1. solid Ga(CH2SiMe3)3 (CH2SiMe3 has SMILES C[Si](C)(C)[CH2-]), molecular crystal, SG P1̄, 2 f.u./primitive cell, hypothetical packing modeled on the In analog: rev-vdW-DF2 average length of the Ga–C bonds 1.990 Å, closest intermolecular H···H contact 2.19 Å, shortest C···H contact between neighbouring molecules 2.84 Å, shortest Si···H contact between neighbouring molecules 3.42 Å, closest intermolecular Ga···Ga contact 3.60 Å